HfCl4 adsorbed on bare θ-TaN(0001), ending in Ta (molecular adsorption, coverage 1.12 nm⁻²) was studied in r2SCAN+rVV10 (remark: this method missed its lab check; partly dissociated, with a bond stretched by over 18%; the surface is metastable, as it has a lower form; at best metastable, as a reacted form is lower in r2SCAN+rVV10), where its adsorption energy (negative if bound) equals -3.64 eV.

pyridine adsorbed on Si(110), with one H on each top Si atom (molecular adsorption, coverage 0.80 nm⁻²) was studied in RPBE-D3//r2SCAN+rVV10 (remark: not checked against measurements), where its adsorption energy (negative if bound) equals -0.34 eV.

Within ωB97M-V//r2SCAN+rVV10, B2H6 on an initially clean TiO2(101) surface, anatase polymorph (molecular adsorption, coverage 0.86 nm⁻²) (remark: not checked against measurements) is found to have an adsorption energy (negative if bound) of -0.48 eV.

MoF5 on Si-terminated tetragonal MoSi2(112) in the presence of preadsorbed hydrogen (7.3 × 10¹⁴ atoms/cm²) (cell cross-section 1.24 nm^2) was studied in rev-vdW-DF2 (remark: this method missed its lab check on clean surfaces; the surface itself rearranges; the layer rearranges into a higher form than its reference, and a lower one may exist), where its adsorption energy (negative if bound) equals -2.31 eV and its change in adsorption energy from the clean surface (positive if weaker) equals 0.44 eV.

Within RPBE//rev-vdW-DF2, SiCl3F adsorbed on CsCl-type RuSi(110) with Ru/Si termination (remark: the same calculation in rev-vdW-DF2 missed its lab check) is found to have an adsorption energy (negative if bound) of 0.32 eV and a formation energy (against HF(g), SiH4(g), HCl(g) and H2(g)) of -2.90 eV.

GeF4 adsorbed on the hydroxylated α-Al2O3 (0001) surface (15.3 bridging OH nm⁻²) (molecular adsorption, coverage 0.73 nm⁻²) was studied in HSE06-D3//r2SCAN+rVV10 (remark: not checked against measurements), where its adsorption energy (negative if bound) equals -1.39 eV.

Within RPBE-D3//r2SCAN+rVV10, AlCl3 adsorbed on fluorinated wurtzite ZnO(10-10), with 11.9 F per nm² (coverage 0.75 per nm², intact) (remark: not checked against measurements; counts from the monomer, though the vapour can be largely dimers; the surface is metastable, as it has a lower form; at best metastable, as a reacted form is lower in r2SCAN+rVV10; a bond of the surface opens) is found to have an adsorption energy (negative if bound) of -1.13 eV.

Within r2SCAN+rVV10//rev-vdW-DF2, CpH adsorbed on Si-terminated ZrSi2(021) (axes c < a < b) (remark: the same calculation in rev-vdW-DF2 missed its lab check) is found to have an adsorption energy (negative if bound) of -1.72 eV and a formation energy (against CH4(g) and H2(g)) of 5.04 eV.